| crystal | symmetry | system | method | result |
|---|---|---|---|---|
| Au4GeSiSb4 | Amm2 | on the lattice of Au4PbSiSb4 | PBEsol | mean nearest-neighbour (NN) spacing 2.661 Å; average nearest-neighbor distance at the 9-coordinate Ge site 2.933 Å |
| NiZnTe2 | P-3m1 | constrained to the MnNiTe2 lattice | PBEsol | mean nearest-neighbour (NN) spacing 2.654 Å; average nearest-neighbor distance at the 8-coordinate Zn site 2.761 Å |
| MoWTe4 | - | two-dimensional (2D) nanosheet, +1.5% in-plane uniaxial strain perpendicular to the shortest lattice vector, other dimensions fixed | PBEsol | mean nearest-neighbour (NN) spacing 2.709 Å; thickness between the outermost atoms 3.592 Å; shortest W–neighbor distance in the first coordination shell 2.712 Å; first-shell W bond distance (max.) 2.718 Å |
| HfTiS4 | Cmmm | constrained to the SnHfS4 lattice | PBEsol | mean nearest-neighbour (NN) spacing 2.485 Å; average nearest-neighbor distance at the 6-coordinate Ti site 2.490 Å |
| Hf4S5SeTe2 | P3m1 | constrained to the Mo4S5SeTe2 lattice | rev-vdW-DF2 | mean nearest-neighbour (NN) spacing 2.564 Å; average nearest-neighbor distance at the 6-coordinate Hf site 2.612 Å |
| NiPt2Co6Fe5 | P4mm | uniaxial strain ∥ [110]: +3%, transverse dimensions constant | PBEsol | mean nearest-neighbour (NN) spacing 2.421 Å; shortest Co–neighbor distance in the first coordination shell 2.372 Å; first-shell Co bond distance (max.) 2.846 Å |
| Ni3Pd4 | R-3m | under biaxial strain of +3% in the (0001) plane, other dimensions fixed | PBEsol | mean nearest-neighbour (NN) spacing 2.555 Å; shortest Ni–neighbor distance in the first coordination shell 2.435 Å; first-shell Ni bond distance (max.) 2.746 Å |
| TiMoCN | P3m1 | -3.6% biaxial strain in the (10-10) plane, other dimensions held | PBEsol | mean nearest-neighbour (NN) spacing 2.089 Å; shortest N–neighbor distance in the first coordination shell 2.104 Å; first-shell N bond distance (max.) 2.165 Å |